DFT results

Crystal  Symmetry  Case  Theory  ⟨d(Mg–O)⟩ over 4 O neighbors of the defect Mg [Å]
α-quartz SiO2  P3221  Mg on Si's site, charge -2, C2 symmetry  PBEsol at r²SCAN's lattice  1.894